First-principles data

We ran r²SCAN on BaPt2Au4 in I4/mmm, No. 139 and found that its average interband contribution to Im(ε) in the 800–2500 nm range is 31.
When Rh2HfGa in P4/mmm is calculated with r²SCAN, the average interband contribution to Im(ε) in the 800–2500 nm range is 18.
When Ti6Ga5Al in C2/m is calculated with r²SCAN, the average interband contribution to Im(ε) in the 800–2500 nm range is 21.
When MoRu2Zn in P4/mmm, No. 123 is calculated with r²SCAN, the average interband contribution to Im(ε) in the 800–2500 nm range is 33.
When Y3Pd7As4 in C2/m, No. 12 is calculated with r²SCAN, the average interband contribution to Im(ε) in the 800–2500 nm range is 27.
We ran r²SCAN on CaNbGe3 in P63/mmc and found that its average interband contribution to Im(ε) in the 800–2500 nm range is 25.
We ran r²SCAN on ScMn3C2 in Amm2 and found that its average interband contribution to Im(ε) in the 800–2500 nm range is 23.
When BaPd2Pt in R-3m, No. 166 is calculated with r²SCAN, the average interband contribution to Im(ε) in the 800–2500 nm range is 32.
When SrSi (strontium monosilicide) in Cmcm, No. 63 is calculated with r²SCAN, the average interband contribution to Im(ε) in the 800–2500 nm range is 7.4.
When Ti2GaC in R3m, No. 160 is calculated with r²SCAN, the average interband contribution to Im(ε) in the 800–2500 nm range is 30.
When La4As3S in Cmmm is calculated with r²SCAN+rVV10, the average interband contribution to Im(ε) in the 800–2500 nm range is 0.56.
When ZrPd6Au in P4/mmm is calculated with r²SCAN, the average interband contribution to Im(ε) in the 800–2500 nm range is 34.
We ran r²SCAN on BaZr2S4 in Cmcm, No. 63 and found that its average interband contribution to Im(ε) in the 800–2500 nm range is 8.2.
We ran r²SCAN on NbPd12In3 in P4/mmm, No. 123 and found that its average interband contribution to Im(ε) in the 800–2500 nm range is 42.
When Ir2CuInB in P4/mmm, No. 123 is calculated with r²SCAN, the average interband contribution to Im(ε) in the 800–2500 nm range is 6.8.
When BaPt3GeP in Cmcm, No. 63 is calculated with r²SCAN, the average interband contribution to Im(ε) in the 800–2500 nm range is 14.
We ran r²SCAN on TiCu6Zn in C2/m, No. 12 and found that its average interband contribution to Im(ε) in the 800–2500 nm range is 41.
We ran r²SCAN on SrAgZnSi2 in I-4m2, No. 119 and found that its average interband contribution to Im(ε) in the 800–2500 nm range is 8.9.
When ZrTaMnRu in P4mm, No. 99 is calculated with r²SCAN, the average interband contribution to Im(ε) in the 800–2500 nm range is 24.
When NbNi2Te3 in P2_1/m, No. 11 is calculated with r²SCAN+rVV10, the average interband contribution to Im(ε) in the 800–2500 nm range is 13.
When BaPt2P2 in P4/nmm, No. 129 is calculated with r²SCAN, the average interband contribution to Im(ε) in the 800–2500 nm range is 12.
We ran r²SCAN on ZrSn2 in Fddd, No. 70 and found that its average interband contribution to Im(ε) in the 800–2500 nm range is 30.
We ran r²SCAN on CaTiIr2 in P4/mmm, No. 123 and found that its average interband contribution to Im(ε) in the 800–2500 nm range is 22.
When SrNiSn2 in R-3m, No. 166 is calculated with r²SCAN, the average interband contribution to Im(ε) in the 800–2500 nm range is 15.